## trigonal Ni2Al3 (P-3m1), rhenium impurity atoms dissolved, rich limits from the elemental reference phases or the onset of spontaneous vacancy formation, neglecting secondary compound phases
PBEsol on r²SCAN geometries results
remark: the same calculation in r2SCAN missed its lab check; this route is in doubt
equilibrium activation energy Q for diffusion via Al vacancies in the Ni-rich limit, measured from its lowest-energy site: 3.15 eV
equilibrium activation energy Q for diffusion via Al vacancies in the Al-rich limit, measured from its lowest-energy site: 5.88 eV